{"formula": "B1 AlN", "expt.": "a = 4.045 Å (rock-salt (B1), X-ray powder diffraction)", "xc": "PBEsol", "cell length a [Å]": 4.049}
{"formula": "ordered Ba₀.₅Sr₀.₅O", "case": "(112̄0) slab, about 8 Å thick ({110} on the underlying cubic axes)", "xc": "PBE", "cell length a [Å]": 6.585, "b lattice parameter [Å]": 6.613, "avg. NN distance rNN [Å]": 2.404, "geometric thickness (center to center of the outermost atoms) [Å]": 5.881}
{"formula": "ordered GeS₀.₅Se₁.₅", "sg": "C2", "case": "arsenic substitutional on selenium (site 1 of 2), 4.17% As", "xc": "r²SCAN", "cell length a [Å]": 10.98, "b lattice parameter [Å]": 5.918, "unit-cell parameter c [Å]": 5.816, "mean dopant-site bond length (CN = 2) [Å]": 2.438, "volume change per atom [%]": -0.383}
{"formula": "epsilon-InSe", "sg": "P6̄m2", "case": "bismuth substitutional on selenium (site 2 of 2), 1 in 16", "xc": "PBE+D3(BJ)", "cell length a [Å]": 4.051, "unit-cell parameter c [Å]": 16.61, "mean dopant-site bond length (CN = 3) [Å]": 2.868, "volume change per atom [%]": 1.670}
{"formula": "TiW4", "sg": "C2/m", "xc": "PBEsol", "cell length a [Å]": 12.92, "b lattice parameter [Å]": 4.443, "unit-cell parameter c [Å]": 2.745, "density [g/cm^3]": 16.68, "avg. NN distance rNN [Å]": 2.705, "β (conventional cell) [°]": 98.20}
{"formula": "AuRb", "sg": "Pm3̄m", "case": "zinc substitutional on gold, 1 in 16", "xc": "r²SCAN", "cell length a [Å]": 4.106, "mean dopant-site bond length (CN = 8) [Å]": 3.682, "volume change per atom [%]": 0.564}
{"formula": "Ga3AlO6", "sg": "R3", "xc": "PBEsol", "cell length a [Å]": 4.948, "unit-cell parameter c [Å]": 13.34}
{"formula": "GaAl5PAs5", "sg": "Pm", "xc": "PBE", "cell length a [Å]": 6.975, "b lattice parameter [Å]": 4.029, "unit-cell parameter c [Å]": 9.863, "density [g/cm^3]": 3.655, "avg. NN distance rNN [Å]": 2.450, "β (conventional cell) [°]": 90.02}
{"formula": "AlTaTiC", "sg": "P3̄m1", "case": "indium substitutional on aluminum, 1 in 8", "xc": "PBEsol", "cell length a [Å]": 3.061, "unit-cell parameter c [Å]": 13.83, "mean dopant-site bond length (CN = 12) [Å]": 2.984, "volume change per atom [%]": 1.002}
{"formula": "GaIn₄P₂As₃", "sg": "Imm2", "xc": "PBE", "cell length a [Å]": 4.249, "b lattice parameter [Å]": 4.250, "unit-cell parameter c [Å]": 30.07, "density [g/cm^3]": 4.990, "avg. NN distance rNN [Å]": 2.583, "shortest interatomic distance d_min [Å]": 2.528}
{"formula": "GaTlS₂", "sg": "P3m1", "expt.": "GaTlS2 (C2/c): density 5.72 g/cm³ (single crystal, 293 K)", "xc": "PBE+D3(BJ)", "cell length a [Å]": 3.767, "unit-cell parameter c [Å]": 15.66, "density [g/cm^3]": 5.835, "avg. NN distance rNN [Å]": 2.481, "mean interlayer distance [Å]": 7.831}
{"formula": "Pb₂SnCa", "sg": "P4/mmm", "case": "strontium substitutional on calcium, 25% Sr", "xc": "r²SCAN", "cell length a [Å]": 4.891, "unit-cell parameter c [Å]": 4.885, "mean dopant-site bond length (CN = 12) [Å]": 3.502, "volume change per atom [%]": 1.310}
{"formula": "PbGeAs2", "sg": "Cm", "xc": "PBE+D3(BJ)", "cell length a [Å]": 15.47, "b lattice parameter [Å]": 4.055, "unit-cell parameter c [Å]": 9.721, "density [g/cm^3]": 7.059, "avg. NN distance rNN [Å]": 2.599, "β (conventional cell) [°]": 96.02}
{"formula": "ZnSiN₂", "sg": "P3m1", "case": "indium substitutional on zinc, 1 in 9", "xc": "PBE", "cell length a [Å]": 3.104, "unit-cell parameter c [Å]": 5.306, "mean dopant-site bond length (CN = 4) [Å]": 2.106, "volume change per atom [%]": 2.724}
{"formula": "Ti₂SrBaO₆", "sg": "I4mm", "case": "fluorine substitutional on oxygen (6-fold site), 1 in 24", "xc": "PBEsol", "cell length a [Å]": 5.565, "unit-cell parameter c [Å]": 7.929, "average nearest-neighbor distance at the doped site [Å]": 2.137, "volume change per atom [%]": -0.042}
{"formula": "Li2Mg", "sg": "Cmcm", "case": "Pb substituting for Mg, 1 in 12", "xc": "PBE", "cell length a [Å]": 4.851, "b lattice parameter [Å]": 10.31, "unit-cell parameter c [Å]": 4.882, "mean dopant-site bond length (CN = 14) [Å]": 3.135, "volume change per atom [%]": -0.617}